full matrix elements in PBEsol, on HSE06's bands predicts that Zn₂GaAsS₂ [Cmc2₁] (carriers: electrons) has an electron mobility from full matrix elements of 900 cm²/(V s).

Boltzmann equation in PET-MAD, on a structure that the potential relaxed and DFT didn't gives Cs2WO2Cl2F2 [Imm2] (temperature: 300) a mean width of the phonons, as a share of their frequency, at 300 K by the Boltzmann equation in a learned potential of 32.60 %.